First-principles data

compound  system  method  remark  result
amorphous SiO2 with 4.1 OH per nm²  reaction O-H* + Mo(PhEt)2 → O-Mo(PhEt)(PhEt·H)* (Mo(PhEt)2 = bis(ethylbenzene)molybdenum) at a full inhibitor layer of acetic acid (bound by AcOH + OH* → C2H3O2* + H2O; 3.4 per nm²), 1.45 nm² cell  r2SCAN+rVV10  a spectator ligand has slipped on or left its metal; one patch of a glass that a learned potential made; the slab has a lower form  d_TS(H–C), reacting atoms 2.14 Å; d_TS(Mo–O), reacting atoms 3.29 Å; d_TS(O–H), reacting atoms 1.54 Å; d_TS(Mo–C), reacting atoms 2.26 Å
amorphous Si3N4 with 4.3 NH2 and 4.3 NH per nm²  reaction N-H* + Ru(dmpd)2 → N-Ru(dmpd)* + Hdmpd (Ru(dmpd)2 = bis(2,4-dimethylpentadienyl)ruthenium) at a full inhibitor layer of acetylacetone (enol) (bound by Hacac + NH2* → C5H7O2* + NH3; 3.4 per nm²), less one molecule per cell,, 1.16 nm² cell  r2SCAN+rVV10  one patch of a glass that a learned potential made; the slab has a lower form  d_TS(H–C), reacting atoms 1.32 Å; d_TS(Ru–N), reacting atoms 3.50 Å; d_TS(N–H), reacting atoms 1.72 Å; TS Ru–C distance (reacting, shortest of 5) 2.18 Å; r_TS(Ru–C), longest of 5 reacting contacts 2.30 Å